Q: What does DFT-r2SCAN give for orthorhombic PbPdO2 (lead palladium oxide) (Imma, No. 74)?
A: The heat of formation is -0.93 eV atom⁻¹.